First-principles data

## Ba$_4$P$_2$FCl (C2/m), +1% (010) biaxial strain
PBEsol results
energy relative to the unstrained structure: 0.900 meV/atom
avg. in-plane stress (+ = tension): 0.503 GPa